Compound & Symmetry & Case & Functional & Remark & Result \\
\hline
PtSe4 & P21/c & holes in the valence band & r²SCAN + spin-orbit coupling & The undoped crystal's own electrons and holes change the coefficient by 10 μV/K or more up to 10²¹ per cm³ at 300 K, up to 10²¹ at 600 K and up to 10²¹ at 900 K, and the second set's often at heavier doping and lower temperature too. Those values, of which some even have their sign reversed, hang on the overlap, and on giving electrons and holes the same relaxation time. r2SCAN can close a real gap. HSE06 gives these bands no gap & maximum S²σ/τ at room temperature 0.65 ×10¹⁰ W/(m K² s); maximum S²σ/τ at 600 K 1.7 ×10¹⁰ W/(m K² s); maximum S²σ/τ at 900 K 1.9 ×10¹⁰ W/(m K² s) \\
ordered In0.75Ga0.25P & P-43m & electrons as charge carriers & HSE06 + spin-orbit coupling & - & maximum power factor divided by relaxation time at room temperature with a Seebeck coefficient magnitude of at least 100 μV/K 1.2 ×10¹⁰ W/(m K² s); maximum power factor divided by relaxation time at 600 K with a Seebeck coefficient magnitude of at least 100 μV/K 5.2 ×10¹⁰ W/(m K² s); maximum power factor divided by relaxation time at 900 K with a Seebeck coefficient magnitude of at least 100 μV/K 17 ×10¹⁰ W/(m K² s) \\
Ba2SeO5 & I4mm & holes in the valence band & r²SCAN + spin-orbit coupling & The holes are so heavy that they may hop rather than move in bands, which the calculation assumes & maximum S²σ/τ at room temperature 9.2 ×10¹⁰ W/(m K² s); maximum S²σ/τ at 600 K 12 ×10¹⁰ W/(m K² s); maximum S²σ/τ at 900 K 10 ×10¹⁰ W/(m K² s) \\
Zr3WN6 & Cmc21 & holes in the valence band & r²SCAN + spin-orbit coupling & - & maximum S²σ/τ at room temperature 12 ×10¹⁰ W/(m K² s); maximum S²σ/τ at 600 K 22 ×10¹⁰ W/(m K² s); maximum S²σ/τ at 900 K 30 ×10¹⁰ W/(m K² s) \\